DFT results

Crystal  Symmetry  System  Theory  Average displacement of first-nearest-neighbor atoms away from the defect site [angstrom]  Displacement d_max of the most displaced host atom [angstrom]
Al1 As3 Ga1 In1  Cm  neutral Va_As (next to 2 Al and 2 In), 36-atom supercell  DFT-LDA  -0.249  0.545
cubic SrTiO₃  -  neutral Va_Sr, 40-atom supercell  GGA-PBEsol  0.081  0.081
Hf2 N8 Sn3 Zr1  P1  neutral Zr_Sn (site 2 of 3), 28-atom supercell  GGA-PBEsol  0.005  0.049
ScGa3Al2N6  P3m1  neutral N vacancy (site 6 of 6), 36-atom cell  DFT-LDA  -0.015  0.180